Simulation summary

At the r2SCAN+rVV10 level, CoTeI (space group Pmmn, orthorhombic) shows a longest distance from Co to its first shell of neighbours of 2.590 Å.